First-principles data

formula  theory  remark  result
tetragonal ZnSnP2(110) on tetragonal AlInP2(112) [zincblende (110)], lattice match 2  r²SCAN+rVV10  -  work of separation 1.92 J/m²; shortest distance across 2.36 Å; interface dipole 0.10 eV
trigonal TiSe2(0001) on tetragonal CuAl2(110)  r²SCAN+rVV10  -  work of separation 0.79 J/m²; shortest distance across 2.44 Å; contact potential 1.03 eV
trigonal Ag2F(10-10) on rhombohedral Sb2Te3(0001)  r²SCAN+rVV10  this method failed a lab check: work of separation  work of separation 0.67 J/m²
orthorhombic Ni2Ge(001) on hexagonal VP(10-10)  r²SCAN+rVV10  -  work of separation 3.54 J/m²; shortest distance across 2.10 Å; contact potential -0.16 eV
Fm-3m Pd(111) on Fm-3m BaSe(100)  r²SCAN+rVV10  this method failed a lab check: work of separation  work of separation 1.45 J/m²
interface between Ru(0001) and N-terminated tungsten carbide-type TaN(10−12)  r²SCAN+rVV10  -  work of separation 3.07 J/m²; work of adhesion (at most twice the metal's surface energy) 3.07 J/m²; contact angle 93 degrees; spacing 1.57 Å
Pm-3m HfRu(111) on P-3m1 TiS2(0001)  r²SCAN+rVV10  this method failed a lab check: work of separation  work of separation 2.68 J/m²
Pnma LaFeO3(100) on F-43m InAs(110)  r²SCAN+rVV10  -  work of separation 0.75 J/m²; shortest distance across 2.16 Å; interface dipole -0.03 eV
orthorhombic Y4C5(110) on tetragonal ZrSiS(001)  r²SCAN+rVV10  -  work of separation 1.34 J/m²; shortest distance across 2.71 Å; contact potential -1.17 eV
cubic HfO2(111) on tetragonal YPO4(100)  r²SCAN+rVV10  -  work of separation 1.34 J/m²; shortest distance across 2.07 Å; interface dipole -0.37 eV
W(111) [Im-3m] on hexagonal BN(0001)  r²SCAN+rVV10  this method failed a lab check: work of separation  work of separation 0.47 J/m²
cubic PtIn2(111) on cubic VIr3(111)  r²SCAN+rVV10  -  work of separation 2.88 J/m²; shortest distance across 2.74 Å; contact potential -1.33 eV